DFT results

r²SCAN predicts that a Sn_Al center (8-fold site) in Sc3Co2Al4 [P-6] (1 in 12) (remark: doubtful) has a lattice constant a of 7.273 Å, a lattice constant c of 3.260 Å and a change in volume per atom of 1.037 %.
LDA gives a sheet of NbMoS4 [Cm] (1 layer) a formation energy of -1.10 eV/atom.